Simulation summary

Q: What does time-dependent LDA give for Li2ThCl6 (space group No. 162)?
A: The main EELS peak energy (TDDFT) is 23.0 eV.

Task: estimate the r2SCAN+rVV10 result for NaCaSb (space group No. 189) (remark: without LO-TO splitting).
Answer: top zone-centre optical mode 228 1/cm

Q: What does GW (G₀W₀@r2SCAN) give for CdSb2Br2 (space group No. 164) (start: r²SCAN)?
A: The calculated band-gap energy is 1.6 eV.

Task: estimate the r2SCAN+rVV10 result for NdPt3Be2 (space group P6/mmm).
Answer: heat of formation -1.0 eV atom⁻¹

Task: estimate the r2SCAN result for KNa2HSe2 (space group No. 186).
Answer: total magnetic moment per atom 0.0 μB per atom

Q: What does r2SCAN+rVV10 give for Tl2Ag2ThTe4 (space group No. 12)?
A: The crystallographic density D_x is 8.18 g/cm^3, the signed distance to the hull of all other phases (positive above) is -15 meV atom⁻¹ and the atomization energy per atom is 3.73 eV atom⁻¹.

Q: What does r2SCAN give for L21 Au2ZrIn?
A: The r2SCAN resistivity of a square wire of width 8 nm at 300 K is 37.9 μΩ-cm.

Experimentally, UV2O8 (orthorhombic, Pnma) has a density of 4.43 g/cm³ (experimental density).
Task: estimate the r2SCAN result for UV2O8 (space group No. 59).
Answer: crystallographic density D_x 5.48 g/cm^3, signed distance to the hull of all other phases (positive above) 68 meV atom⁻¹ and atomization energy per atom 6.13 eV atom⁻¹

Q: What does r2SCAN give for Y2Th3MoO12 (space group No. 125)?
A: The effective electron mass m_n* in the direction of lowest mass is 8.09 m₀, the electron DOS mass is 8.82 m₀, the splitting between the lowest and next conduction bands at the conduction band minimum is 0.10 eV, the minimum energy separation to the next conduction band for states near the CBM is 0.00 eV, the energy separation between the CBM and the opposite-spin conduction band edge is 0.00 eV and the lowest hole effective mass in any crystal direction is 1.19 m₀.

Measurements on YTaO4 (phase not stated) find an optical gap of 5.1 eV (undoped, absorption and luminescence spectra).
Task: estimate the GW (G₀W₀@r2SCAN) result for YTaO4 (space group No. 36).
Answer: calculated band-gap energy 5.7 eV

Task: estimate the PBEsol, quasi-harmonic to first order result for Ti3Mo2Si3C (space group P63/mcm).
Answer: α_L (directional mean, 300 K, PBEsol) 6.5 10⁻⁶/K, average linear thermal expansion coefficient from 300 to 1000 K calculated with PBEsol 7.4 10⁻⁶/K, average Grüneisen parameter at 300 K (PBEsol) 1.49 and (∂P/∂T)_V at 300 K from PBEsol 3.90 MPa/K

Task: estimate the rev-vdW-DF2 result for Pb3Bi2O3 (space group P21/m).
Answer: total magnetic moment per atom 0.0 μB per atom

Task: estimate the r2SCAN result for Ag3HS2 (space group R-3m).
Answer: mean atomic volume 21 Å³ per atom

Task: estimate the r2SCAN result for Rb3VO4 (space group No. 121).
Answer: electron band mass 0.87 m₀

Q: What does r2SCAN+rVV10 give for Na2SO4 (space group No. 164)?
A: The total magnetic moment per atom is 0.0 μB per atom.

Task: estimate the r2SCAN result for Ti5Ru4Cu4 (space group No. 139).
Answer: mean atomic volume 14 Å³ per atom